Simulation summary

formula; space group; method; bulk modulus [GPa]
Pt2Pd6AsP; Cm; PET-MAD-S 1.6 (machine-learned potential); 161
Ni4Hf; I4/m; SevenNet-l3i5 (machine-learned potential); 185
Pt2Pd5; C2/m; EAM (force field); 242
CrMoW; P3m1; PET-OMat-S (machine-learned potential); 256